DFT results

According to r²SCAN+rVV10, lead substituting for indium (Pb(In)) (site 4 of 6) in monoclinic In6AlSb7 (Cm) (site fraction 1/18) has a substitution energy E_sub of 1.1 eV.
At the GAM level, silver substituting for sodium (Ag(Na)) in hexagonal Na2LiAu3 (P63/mmc) (site fraction 1/12) shows a substitution energy E_sub of 0.5 eV.
At the DFT (PBEsol) level, Mg substituting for Sn (site 1 of 2) in Au3In4Sn2 (P3m1) (1 in 8) (remark: doubtful) shows a substitution energy E_sub of -0.7 eV.
At the DFT (r2SCAN) level, sulfur substituting for fluorine (S(F)) in triclinic PdNF (P-1) (site fraction 1/12) shows a substitution energy E_sub of 2.0 eV.
According to PET-MAD-S 1.6 (machine-learned potential), antimony substituting for zinc (Sb(Zn)) (site 1 of 4) in triclinic Cd2Zn4SeTe5 (P1) (site fraction 1/8) has a substitution energy E_sub of 2.3 eV.
According to r²SCAN+rVV10, tin substituting for silicon (Sn(Si)) in orthorhombic BeSiN2 (site fraction 1/8) (remark: doubtful: the cell isn't fully relaxed) has a substitution energy E_sub of 4.6 eV.
According to SevenNet-0 (machine-learned potential), sulfur substituting for oxygen (S(O)) in 2H-AgAlO2 (site fraction 1/16) has a substitution energy E_sub of 3.5 eV.
At the vdW-DF2 level, platinum substituting for iridium (Pt(Ir)) (site 1 of 4) in tetragonal Sc2HfIr9 (P4/mmm) (site fraction 1/18) (remark: doubtful: it includes the strain energy of another functional's geometry) shows a substitution energy E_sub of -0.2 eV.
At the r²SCAN+SOC level, vanadium substituting for niobium in orthorhombic TaNb2W4Mo (Pmmm) (site fraction 1/8) (remark: doubtful: it includes the strain energy of another functional's geometry) shows a substitution energy E_sub of 0.1 eV.
At the DFT (PBEsol) level, tellurium substituting for bromine (Te(Br)) (site 3 of 5) in rhombohedral Li4CuBr5 (R3m) (site fraction 1/15) shows a substitution energy E_sub of 1.4 eV.
According to DFT (PBEsol), sulfur substituting for oxygen (S(O)) (site 1 of 2) in rhombohedral Ba3MoO6 (R-3) (site fraction 1/24) has a substitution energy E_sub of 2.5 eV.
At the DFT (r2SCAN) level, Te substituting for Se (site 1 of 2) in Sc5SbSe4 (C2/m) (1 in 12) shows a substitution energy E_sub of 1.0 eV.
According to PET-OMat-S (machine-learned potential), Fe substituting for Mn in MnGa12 (Im-3) (1 in 4) has a substitution energy E_sub of 0.3 eV.
At the DFT (r2SCAN) level, Si substituting for Ga in Ta5Ga2C3 (R-3m) (1 in 8) shows a substitution energy E_sub of 0.3 eV.
At the DFT (PBEsol) level, antimony substituting for lead (Sb(Pb)) (next to 6 Te) in triclinic Pb7S2Te5 (P-1) (site fraction 1/14) (remark: doubtful) shows a substitution energy E_sub of 1.0 eV.
At the DFT (PBEsol) level, iron substituting for cobalt (Fe(Co)) in tetragonal CoNi2Ga3 (P4/mmm) (site fraction 1/4) shows a substitution energy E_sub of 0.2 eV.
At the PET-MAD-S 1.6 (machine-learned potential) level, niobium substituting for tantalum (Nb(Ta)) (next to 2 Mo, 2 Ta and 4 W) in orthorhombic Ta3W3Mo2 (Amm2) (site fraction 1/12) shows a substitution energy E_sub of 0.1 eV.
According to r²SCAN+rVV10, indium substituting for cadmium (In(Cd)) in monoclinic Cd2SnBr6 (C2/m) (site fraction 1/8) (remark: doubtful: it includes the strain energy of another functional's geometry) has a substitution energy E_sub of 1.0 eV.
At the DFT (r2SCAN) level, Al substituting for Ga (3-fold site) in MoGa3 (P42/mnm) (1 in 24) shows a substitution energy E_sub of 0.0 eV.
At the r²SCAN+D3(BJ)-ATM level, calcium substituting for magnesium (Ca(Mg)) in cubic MgO2 (site fraction 1/16) shows a substitution energy E_sub of -0.2 eV.
At the hybrid DFT (HSE06) level, Se substituting for S (3-fold site) in LiMn3S4F2 (P-3m1) (1 in 12) (remark: doubtful: it includes the strain energy of another functional's geometry) shows a substitution energy E_sub of 0.1 eV.
According to r²SCAN+D3(BJ), lead substituting for tin (Pb(Sn)) in trigonal Hf2SnS3Se3 (P3m1) (site fraction 1/4) has a substitution energy E_sub of 1.3 eV.
At the DFT (r2SCAN) level, manganese substituting for niobium (Mn(Nb)) in cubic double perovskite Sr2AlNbO6 (site fraction 1/4) shows a substitution energy E_sub of 5.7 eV.
According to r²SCAN+rVV10, iron substituting for ruthenium (Fe(Ru)) in tetragonal WRuNi2 (I-4m2) (site fraction 1/8) (remark: doubtful: it includes the strain energy of another functional's geometry) has a substitution energy E_sub of 0.4 eV.
At the hybrid DFT (HSE06) level, Al substituting for Pt (next to 6 S) in a sheet of Pt3SeS5 (1 in 9) (remark: doubtful: it includes the strain energy of another functional's geometry) shows a substitution energy E_sub of -0.5 eV.
At the hybrid DFT (HSE06) level, W substituting for V in CaV2O6 (C2/m) (1 in 6) (remark: doubtful: it includes the strain energy of another functional's geometry) shows a substitution energy E_sub of 1.9 eV.
According to BEEF-vdW, Fe substituting for Ru in La2RuNi3Si4 (P-4m2) (1 in 4) (remark: doubtful: it includes the strain energy of another functional's geometry) has a substitution energy E_sub of 0.8 eV.
At the r²SCAN+D3(BJ) level, zinc substituting for copper (Zn(Cu)) in CuAu-ordered CuAlSe2 (site fraction 1/8) (remark: doubtful) shows a substitution energy E_sub of 1.4 eV.
At the PBEsol+D3(BJ) level, lithium substituting for sodium (Li(Na)) in rhombohedral NaBiF6 (R-3) (site fraction 1/4) (remark: doubtful: it includes the strain energy of another functional's geometry) shows a substitution energy E_sub of 0.1 eV.
According to MACE-MPA-0 (machine-learned potential), Cr substituting for Pd in L12 PdCu3 (Pm-3m) (1 in 8) has a substitution energy E_sub of 1.4 eV.
According to DFT (r2SCAN), sodium substituting for strontium (Na(Sr)) in tetragonal ordered Ba0.5Sr0.125Ca0.375 (P4/mmm) (site fraction 1/4) has a substitution energy E_sub of 0.0 eV.
According to PET-MAD-S 1.6 (machine-learned potential), phosphorus substituting for nitrogen (P(N)) in rhombohedral Hf6InN (R-3) (site fraction 1/4) has a substitution energy E_sub of 2.5 eV.